Q: What does LDA give for Li2O6TeTi in R3, no. 146 (on the lattice of Li2ZrTeO6) (remark: doubtful)?
A: The direction-averaged hole mass mh (harmonic mean) is 3.809 m_0.